Calculated properties

When RbNbS₂ (rubidium niobium sulfide) [#194] is calculated with r2SCAN+rVV10, the ρ_calc is 4.83 g/cm³, the ΔE vs. competing phases is 24 meV per atom and the cohesive energy is 4.82 eV atom⁻¹. We ran r2SCAN on V₂TlNa₂Cs₃O₈ [#6] and found that its ρ_calc is 4.81 g/cm³, its ΔE vs. competing phases is 3 meV per atom and its cohesive energy is 4.66 eV atom⁻¹. When CaPtIr₂O₆ (calcium platinum iridium oxide) [#65] is calculated with r2SCAN, the ρ_calc is 10.09 g/cm³, the ΔE vs. competing phases is 17 meV per atom, the cohesive energy is 5.24 eV atom⁻¹ and the total density of states (TDOS) at EF is 0.41 per eV per atom. Measurements on KB6 (Pm-3m) find a density of 2.28 g/cm³ (cubic). When KB6 [Pm-3m] is calculated with r2SCAN, the ρ_calc is 2.31 g/cm³, the ΔE vs. competing phases is -8 meV per atom, the cohesive energy is 5.51 eV atom⁻¹ and the total density of states (TDOS) at EF is 0.17 per eV per atom.